crystal & space group & case & functional & remark & result \\
\hline
ZnGaAlSe$_4$ & I$\bar{4}$, no. 82 & - & PET-OMat-S+D3(BJ) (machine-learned potential) & - & formation energy -0.71 eV/atom \\
manganese gallium nitride & P4/mmm, no. 123 & - & optB86b-vdW & not the ground state & calculated bandgap 0.00 eV \\
SiGe & P$\bar{6}$m2, no. 187 & +1.6% equibiaxial strain in (0001), other strain components zero & GW (G₀W₀@PBE) & - & calculated E$_g$^dir 0.825 eV \\
HfTiVN3 & I4mm & +2.4% biaxial strain in the (001) plane & PBEsol & - & DOS within ~0.2 eV of E$_F$ 0.584 states/eV per atom; ΔE vs. the undeformed cell 23.50 meV atom⁻¹; mean in-plane normal stress in the tension-positive convention 15.11 GPa \\